Calculated properties

## Y12Pd6In (#204)
DFT (r2SCAN) results
states at the Fermi level per eV per atom of its element (Y 4d): 0.99
states at the Fermi level per eV per atom of its element (Pd 4d): 0.069
states at the Fermi level per eV per atom of its element (In 5s): 0.003
states at the Fermi level per eV per atom of its element (In 5p): 0.22